OH-terminated amorphous Ta₂O₅ (4.7 OH nm⁻²), full inhibitor layer of acetylacetone (enol) (bound by Hacac + OH* → C5H7O2* + H2O), 1.27 nm² cell, 3.1 molecules per nm² by r2SCAN+rVV10 (remark: one patch of a glass that a learned potential made; the slab has a lower form) → mean length of the O-Ta bonds to the surface 2.12 Å, mean Bader charge of a molecule's largest adsorbed fragment -0.67 e, change in the cell's dipole moment from the uninhibited surface (positive if its positive end points outward) 0.51 e Å